Simulation summary

Task: estimate the DFT (PBE) result for InGa3As2Sb2 (Cmm2).
Answer: lowest q = 0 optical phonon frequency ν_opt (minus sign if imaginary) 50.35 1/cm

Task: estimate the PET-OMAD-S (machine-learned potential) result for CsCl-type caesium bromide (Pm3̄m, cubic) (under biaxial strain of +2.4% in the (110) plane).
Answer: lowest q = 0 optical phonon frequency ν_opt (minus sign if imaginary) 51.29 1/cm

Task: estimate the SevenNet-0 (machine-learned potential) result for WSn2 (P6422).
Answer: lowest q = 0 optical phonon frequency ν_opt (minus sign if imaginary) -85.83 1/cm

Q: What does rigid-ion Morse (force field) give for ordered Mg₀.₅Zn₀.₅O (Pmn2₁, orthorhombic)?
A: The lowest q = 0 optical phonon frequency ν_opt (minus sign if imaginary) is 109.0 1/cm.

Q: What does PET-OMat-S (machine-learned potential) give for Mo4 W3 (R3̄m, rhombohedral)?
A: The lowest q = 0 optical phonon frequency ν_opt (minus sign if imaginary) is 28.63 1/cm.

Q: What does PW91 give for Na3Cl2Br (P-6m2)?
A: The lowest q = 0 optical phonon frequency ν_opt (minus sign if imaginary) is 18.96 1/cm.

Task: estimate the DFT-LDA result for B1 potassium fluoride (under biaxial strain of +2.4% in the (001) plane).
Answer: lowest q = 0 optical phonon frequency ν_opt (minus sign if imaginary) 174.4 1/cm

Q: What does MACE-MPA-0 (machine-learned potential) give for Co4 Mo1 Nb1 (F4̄3m, cubic)?
A: The lowest q = 0 optical phonon frequency ν_opt (minus sign if imaginary) is 43.00 1/cm.

Q: What does MACE-MPA-0 (machine-learned potential) give for SnGeO2S2 (Cmmm)?
A: The lowest q = 0 optical phonon frequency ν_opt (minus sign if imaginary) is -55.62 1/cm.

Task: estimate the DFT (PBE) result for ordered Sc₀.₅Ga₀.₅N (R3̄m, rhombohedral) (lattice parameters set to ScInN₂ values).
Answer: lowest q = 0 optical phonon frequency ν_opt (minus sign if imaginary) -245.5 1/cm

Task: estimate the PBE+D3(BJ) result for ordered MoS₀.₅Se₀.₇₅Te₀.₇₅ (P3m1, trigonal).
Answer: lowest q = 0 optical phonon frequency ν_opt (minus sign if imaginary) 19.86 1/cm

Task: estimate the PET-OMat-S (machine-learned potential) result for MoMn2Si (Fm-3m).
Answer: lowest q = 0 optical phonon frequency ν_opt (minus sign if imaginary) 168.6 1/cm